DFT results

1. NaTl2BiI6 (R3, rhombohedral), Se(I) center (site 1 of 2), 1 in 18: r²SCAN calculated widest gap near the Fermi level 2.038 eV, calculated gap between filled and empty levels 0.420 eV
2. B4PAsSb2 (I-42m, tetragonal), Sb(P)⁰ center, 40-atom cell: HSE calculated widest gap near the Fermi level 1.327 eV, calculated gap between filled and empty levels 1.327 eV